When MnFeGe<sub>2</sub> [P2<sub>1</sub>, #4] is calculated with DFT-r2SCAN, the shear modulus of elasticity is 51 GPa and the Young's modulus E is 130 GPa.
We ran DFT-r2SCAN on a (10-2)-oriented ZrFe<sub>3</sub>Ge<sub>2</sub> surface [P2<sub>1</sub>/m, #11] and found that its workfunction is 4.11 eV.